Computed values

Within DFT (r2SCAN), a Zn atom (bonded to 4 O; 2.64 Å from the defect) at interstitial H (charge -1; as H on metal; nearest metals Zn at 1.6 Å, In at 2.1 Å, Zn at 2.6 Å, Zn at 3.2 Å and Zn at 3.2 Å) in amorphous oxide of In and Zn in the atomic ratio 1:5 (remark: such values missed their lab check; a learned potential made the glass; usually not the lowest form at this charge) is found to have a C_Q(⁶⁷Zn) of 18.3 MHz and an EFG asymmetry parameter η of 0.66.